Simulation summary

- orthorhombic Rb₂TiP₂ (space group Ibam): r2SCAN+rVV10 hole mass parallel to the c-axis 0.18 m_e, hole effective mass along the b axis 1.3 m_e, a-axis hole mass m_h,a 5.8 m_e